Calculated properties

Within r2SCAN meta-GGA, RbTl₂NbSe₄ (space group I4̄2m) is found to have a cell volume per atom of 33.0 Å³/atom.
Within PET-OMat-S (machine-learned potential), Ba2LiAuAs2 (space group P-6m2) (+2% biaxial strain in the (10-10) plane) is found to have a strain energy per atom of 5.855 meV/atom and a ⟨σ∥⟩ (tension positive) of 1.641 GPa.